Simulation summary

According to DFT (PBEsol), orthorhombic Mg$_{2}$Cd$_{3}$InCu$_{2}$ (C222) has a lowest zone-center optical phonon frequency (negative if imaginary) of 17.72 cm^-1.
At the SevenNet-l3i5 (machine-learned potential) level, cubic Tl$_{2}$LiAlH$_{6}$ (Fm-3m) shows a lowest zone-center optical phonon frequency (negative if imaginary) of -111.2 cm^-1.
At the SevenNet-l3i5 (machine-learned potential) level, rhombohedral Cs$_{3}$TeO$_{3}$F$_{3}$ (R3) shows a lowest zone-center optical phonon frequency (negative if imaginary) of 25.93 cm^-1.
According to DFT (PBEsol), monoclinic IrCu$_{6}$ (C2/m) has a lowest zone-center optical phonon frequency (negative if imaginary) of 85.16 cm^-1.
According to PET-OMat-S (machine-learned potential), orthorhombic Pt$_{3}$Pd$_{7}$ (Amm2) has a lowest zone-center optical phonon frequency (negative if imaginary) of 68.46 cm^-1.
According to PET-OMat-S (machine-learned potential), orthorhombic Fe$_{4}$Co$_{2}$PtNi$_{3}$ (Amm2) has a lowest zone-center optical phonon frequency (negative if imaginary) of 100.6 cm^-1.
According to SevenNet-l3i5 (machine-learned potential), cubic PdNi$_{4}$Ag (F-43m) has a lowest zone-center optical phonon frequency (negative if imaginary) of 86.09 cm^-1.
At the PET-OMAD-S (machine-learned potential) level, tetragonal TaZrInAl (P4mm) shows a lowest zone-center optical phonon frequency (negative if imaginary) of 96.95 cm^-1.
At the DFT (PBEsol) level, Mg3ZnSe2Te2 (Pmm2) shows a lowest zone-center optical phonon frequency (negative if imaginary) of 45.77 cm^-1.
According to PET-OMat-S (machine-learned potential), Ta8Sb (I4/mmm) has a lowest zone-center optical phonon frequency (negative if imaginary) of 56.48 cm^-1.
At the DFT (PBEsol) level, InGa3P3Sb (P3m1) shows a lowest zone-center optical phonon frequency (negative if imaginary) of 41.39 cm^-1.
At the PET-MAD-S 1.6 (machine-learned potential) level, rhombohedral LaMgPS (R-3m) shows a lowest zone-center optical phonon frequency (negative if imaginary) of 62.72 cm^-1.